crystal, system, theory, remark, result
alpha-quartz silica, "Ag_Si, charge -2, spin 1/2, about C2 symmetry, nucleus: Ag with 4 O at 1.98 to 2.19 Å, part of the defect and with the most spin", HSE06 hybrid DFT, "transition-metal guests' couplings missed their lab check; the orbital term is left out, and may be large", smallest-magnitude principal value of the ¹⁰⁷Ag hyperfine tensor -0.84 MHz; intermediate-magnitude principal value of the ¹⁰⁷Ag hyperfine tensor 9.65 MHz; largest-magnitude principal value of the ¹⁰⁷Ag hyperfine tensor -111 MHz; core-polarization part of the isotropic ¹⁰⁷Ag hyperfine coupling 19.8 MHz
two-atom system of uncharged In and W in free space, "lowest state found, referenced to the free atoms", scalar-relativistic r2SCAN, "not checked against measurements; lacks spin-orbit coupling, which matters here", interaction energy ΔE_int at 1.1 Å 176.2 eV; interaction energy ΔE_int at 1.2 Å 116.1 eV; interaction energy ΔE_int at 1.3 Å 77.11 eV; interaction energy ΔE_int at 1.4 Å 50.98 eV; interaction energy ΔE_int at 1.5 Å 33.67 eV; interaction energy ΔE_int at 1.6 Å 22.19 eV